Calculated properties

1. HCO(a) → CH(a) + O(a) on the Si-terminated (111) face of CoSi2: harmonic transition-state theory on r2SCAN+rVV10//rev-vdW-DF2 (remark: the same calculation in rev-vdW-DF2 missed its lab check on barriers) log10 of the forward rate constant in s⁻¹ at 200 °C 1.6, log10 of the forward rate constant in s⁻¹ at 300 °C 3.6, log10 of the forward rate constant in s⁻¹ at 400 °C 5.0, log10(k_rev/s⁻¹) at 300 °C, per site at unit coverages 6.0
2. F-terminated m-ZrO2(-111) (18.0 F nm⁻²), reaction Zr(OCH3)* + 3 F* → Zr vacancy + ZrF3(OCH3)(g) at a top Zr atom (originally bonded to already come out onto the surface, 6.4 Å from its site, and has 6 F), reconstructed surface, 1.33 nm² cell: RPBE//r2SCAN+rVV10 (remark: not checked against measurements; includes a rearrangement of the surface; the surface has many rebuilt forms, and lower ones may exist; the surface is metastable, as it has a lower form) E_des(etch product) -1.19 eV
3. organosilicate glass (SiCOH) with CH2 as a quarter of its bridges (modelled as Si32C16O48H32), one Xe atom, at one cell's bottleneck, in a ring of 11 Si, 3 C and 8 O atoms, centred 1.23 Å from the nearest atom of the undisturbed glass, closest contact Xe to H 2.44 Å: PBE0-D3(BJ) on r2SCAN+rVV10 geometries (remark: not checked against measurements; the glass is a bond-switching model) overall permeation barrier along the optimal minimum-energy path (MEP) through the glass, referenced to the isolated gas species 2.32 eV, diffusion barrier (highest point on the lowest-barrier path through the glass, relative to the lowest-energy site) 2.76 eV
4. amorphous Ta2O5 with 4.7 OH per nm², reaction O-[C5H13O2Si]* + HfCl4 → O-HfCl3* + [C5H13O2Si]Cl at a full inhibitor layer of trimethoxy(propyl)silane (bound by Si(nPr)(OMe)3 + H* → SiC5H13O2* + CH4O; 1.6 per nm²), 1.27 nm² cell, gas at 10 Pa: transition-state theory on ωB97M-V//r2SCAN+rVV10 (remark: not checked against measurements; one patch of a glass that a learned potential made; the slab has a lower form; with estimated vibrations) lg(r_net / s⁻¹) per site, competing pathways excluded, T = 150 °C -8.1, lg(r_net / s⁻¹) per site, competing pathways excluded, T = 250 °C -4.1, lg(r_net / s⁻¹) per site, competing pathways excluded, T = 350 °C -2.3
5. InGaZnO4 quenched into the amorphous state at 3 K ps⁻¹, Ga atom (bonded to 4 O; 3.55 Å from the defect) at an O vacancy holding one H (charge -1; as H on metal; the missing O was bonded to 3 In; nearest metals In at 1.6 Å, In at 2.1 Å, In at 2.2 Å, Ga at 2.9 Å and Ga at 3.5 Å): HSE06 on r2SCAN geometries (remark: such values missed their lab check; a learned potential made the glass; metals trap two of the electrons, and in HSE06 such forms are almost never as stable as charge +1; the sign means little, as η is near 1) C_Q(⁷¹Ga) 22.9 MHz
6. amorphous indium gallium zinc oxide with an atomic ratio of In:Ga:Zn = 5:1:6, O atom (neighbours Zn at 1.96 Å (which has 4 O), Ga at 1.99 Å (3 O), Zn at 2.00 Å (4 O), Zn at 2.09 Å (4 O); 3.05 Å from the defect) at an O vacancy (charge 0; the missing O was bonded to 1 In, 1 Ga and 1 Zn; nearest metals Ga at 1.5 Å, Zn at 1.7 Å, In at 2.4 Å, Zn at 3.2 Å and In at 3.7 Å): HSE06 on r2SCAN geometries (remark: such values missed their lab check; a learned potential made the glass) NQCC C_Q for ¹⁷O -2.18 MHz, electric field gradient asymmetry parameter 0.64
7. argutite (GeO2), Na_i, optimal growth conditions for doping, Na at -1.99 eV on a chemical-potential scale where the pure element is 0: r2SCAN with HSE06 band edges + a hydrogenic model with r2SCAN's band mass (remark: a lower state may be missing; not checked against measurements) defect formation energy ΔHD,q (q = 0, EF = EV) 5.14 eV
8. monoclinic HfO2 in P21/c, interstitial Cu, charge +2, spin 1/2, about Ci symmetry, nucleus: Hf with 7 O at 2.04 to 2.20 Å, 2.96 Å from the atom with the most spin, mean of 2 alike: r2SCAN on HSE06 geometries (remark: hardly checked against measurements for such a metal; the isotropic part lacks core polarization) isotropic hyperfine coupling constant of ¹⁷⁷Hf -4.45 MHz, axial part (A∥ − A_iso)/2 of the ¹⁷⁷Hf hyperfine tensor 0.18 MHz
9. dissociative electron capture by gaseous GeCl2(NH3) to give GeCl(NH3) + Cl⁻: PBE0-D3(BJ)//ωB97X-D3(BJ) (remark: not checked against measurements) Eth (thermochemical, 0 K) 0.62 eV
10. amorphous In-Ga-Zn oxide (In:Ga:Zn = 3:1:1), H atom (neighbours In at 1.91 Å (which has 5 O), Ga at 1.95 Å (4 O); nearest O at 1.99 and 2.27 Å) at interstitial H (charge 0; as H on metal; nearest metals In at 1.9 Å, Ga at 2.0 Å, Zn at 2.4 Å, In at 3.5 Å and Zn at 3.6 Å): HSE06 on r2SCAN geometries (remark: a learned potential made the glass; the structure isn't a minimum in HSE06; this form is never the stable one in HSE06) spin-up minus spin-down s-electron count in the atomic PAW sphere 0.177 electrons
11. uncovered Pt(111) substrate, one impact of a neutral 6.8 eV Xe atom, incidence angle 45° from the surface normal, impact parameters 0.94 and 1.90 Å to two top-layer Pt atoms, slab at 0 K: r2SCAN molecular dynamics (remark: not checked against measurements; one trajectory, not a mean) final kinetic energy of the scattered Xe atom 4.12 eV, fraction of incident energy retained by the reflected Xe 60.6 %, polar emission angle of reflected xenon, measured from the target normal 57 deg, angular deflection of the scattered xenon from its initial direction 78 deg
12. Cu + I system (two neutral atoms in free space), lowest unrestricted SCF solution located: scalar-relativistic r2SCAN N↑ − N↓ at 0.9 Å separation 0.00, N↑ − N↓ at 1 Å separation 0.00, N↑ − N↓ at 1.1 Å separation 0.00, N↑ − N↓ at 1.2 Å separation 0.00, N↑ − N↓ at 1.3 Å separation 0.00, N↑ − N↓ at 1.4 Å separation 0.00
13. amorphous In-Ga mixed oxide with a molar In-to-Ga ratio of 1:1, Ga atom (bonded to 4 O; 3.72 Å from the defect) at an O vacancy holding one H (charge +1; as H on metal; the missing O was bonded to 3 In and 1 Ga; nearest metals Ga at 1.8 Å, In at 2.3 Å, In at 2.4 Å, Ga at 3.2 Å and In at 3.3 Å): LAK on r2SCAN geometries (remark: such values missed their lab check; a learned potential made the glass) C_Q(⁷¹Ga) 9.3 MHz
14. amorphous In-Zn oxide (In:Zn = 1:1), O atom (bonded to 2 In and 2 Zn; 3.07 Å from the defect) at an O vacancy (charge 0; the missing O was bonded to 2 In and 1 Zn; nearest metals Zn at 1.7 Å, In at 1.7 Å, In at 2.1 Å, In at 3.2 Å and In at 3.4 Å): r²SCAN (remark: such values missed their lab check; a learned potential made the glass) NQCC C_Q for ¹⁷O -2.24 MHz, electric field gradient asymmetry parameter 0.81
15. the gas-phase reaction SiH3(OEt) → SiH3 + OEt: a collision-limit estimate on ωB97M(2)//PBE0-D3(BJ) (remark: not checked against measurements) log10 of the upper-bound first-order rate constant (s⁻¹) in the high-pressure limit at 200 °C -32.0, log10 of the upper-bound first-order rate constant (s⁻¹) in the high-pressure limit at 300 °C -23.1, log10 of the upper-bound first-order rate constant (s⁻¹) in the high-pressure limit at 400 °C -16.8
16. tetragonal (P42/nmc) Hf0.5Zr0.5O2 with Y on 12.5% of the cation sites and Nb on 12.5% of the cation sites, stress-free, one quasi-random Hf12Zr12Y4Nb4O64 cell: r²SCAN (remark: not checked against measurements) mean optical dielectric constant 4.92
17. Si-O bond breaking by F⁻ in the water-solvated Si(CH3)3-OSiH3 cluster model of a low-dielectric-constant organosilicate, 1 M etchant, 3 more waters treated explicitly, associative channel: B3LYP-D4/C-PCM (remark: this method missed its lab check) Gibbs free energy at 25 °C of the upper point relative to the lower point (points taken from the ωB97M-V barrier) 99.6 kJ/mol
18. SiO2 in P3_121, No. 152, trigonal α-quartz lattice, stretched along [10-11], other strains unconstrained: r²SCAN (remark: the indices depend on the axes' setting, which may be turned 180° about c from the usual one) lateral strain normal to both the tensile axis and [-12-10] at 12.5% elongation -3.7 %, lateral strain normal to both the tensile axis and [-12-10] at 15% elongation -4.6 %, lateral strain normal to both the tensile axis and [-12-10] at 17.5% elongation -5.3 %, lateral strain normal to both the tensile axis and [-12-10] at 20% elongation -5.9 %, lateral strain normal to both the tensile axis and [-12-10] at 22.5% elongation -6.5 %, lateral strain normal to both the tensile axis and [-12-10] at 25% elongation -7.0 %
19. 3C-SiC in F-43m, Be on Si's site, charge -1, 1 unpaired electron, no free-carrier scattering, 1e20 defects/cm³: HSE06 (partly with r2SCAN force constants) + T-matrix and Boltzmann transport (remark: the same calculation in r2SCAN missed its lab check on dopants that give free carriers; the defect's scattering is probably a little low; leaves out scattering by the defect's spin or reorientation; from a small supercell, whose images affect the defect strongly) average phonon-defect scattering rate at 2 THz 0.23 ns⁻¹, average phonon-defect scattering rate at 3 THz 1.2 ns⁻¹, average phonon-defect scattering rate at 4 THz 4.0 ns⁻¹, average phonon-defect scattering rate at 6 THz 23 ns⁻¹, average phonon-defect scattering rate at 8 THz 65 ns⁻¹, average phonon-defect scattering rate at 12 THz 100 ns⁻¹
20. the aqueous equilibrium [Al(H2O)6]³⁺ + C6H5O3⁻ ⇌ [Al(C6H5O3)(H2O)4]²⁺ + 2 H2O, ligand, in any protonation state: maltolate: ωB97M-V/C-PCM//B3LYP-D4 with no outer waters (remark: the same calculation in ωB97M-V/SMD missed its lab check) log10 of the stability constant at 25 °C 34.8
21. dissociation of adsorbed MoOI into adsorbed MoI and O on Mo(321): optB88-vdW//rev-vdW-DF2 (remark: this method puts whole depositions too far uphill) energy of reaction with all species adsorbed separately 0.06 eV
22. Os in P6_3/mmc, No. 194, intrinsic I1 fault on the (0001) plane, biaxially compressed by 2% in the plane: LDA on r2SCAN geometries (remark: not checked against measurements) planar fault energy 374 mJ/m²
23. bare NiAl(110), surface Al atom (bonded to 6 Ni and Al, and to N of the adsorbate; 0.3 Å above the adsorbate-free surface's top heavy atom; one of 2 alike) beside intact adsorbed Sn(NMe2)4, coverage 1.08 per nm²: r2SCAN ΔSCF on r2SCAN+rVV10 geometries (remark: its lab check passed, but had no case like this; partly dissociated, with a bond stretched by over 18%) ΔBE(Al 2p3/2) vs. the substrate peak 0.22 eV, initial-state part of BE(Al 2p3/2) − BE(substrate Al 2p3/2) 0.26 eV, final-state relaxation term in BE(Al 2p3/2) − BE(substrate Al 2p3/2) -0.04 eV
24. gas-phase reaction Ru(dmbd)(CO)2 + cyclo[NHSiH2NHSiH2] → RuH(cyclo[NSiH2NHSiH2])(dmbd)(CO)2, second reactant: a molecular model of a silazane ring of two Si; surface modeled: silicon nitride; dmbd: 2,3-dimethylbutadiene: ωB97M-V//ωB97X-D3(BJ) (remark: not checked against measurements; a structure keeps a stray imaginary mode; part of the path wasn't followed, so the barrier may be higher) enthalpy of the singlet transition state relative to the separated reactants at 298 K 55.8 kJ/mol